With MACE-MPA-0+D3(BJ) (machine-learned potential), we obtain for Bi2 S3 Sb2 Te3 (C2/m, No. 12) a cell volume per atom of 30 A^3/atom.
Calculations on C5 N1 Nb3 Ta3 (C2, No. 5) with DFT (PBE) yield a crystallographic density Dx of 10.21 g/cc, a mean nearest-neighbor separation of 2.140 angstrom, a unit-cell parameter a of 10.82 angstrom, a cell parameter along the b axis of 5.413 angstrom, a lattice parameter c of 5.949 angstrom and a β angle of the conventional unit cell of 123.2 °.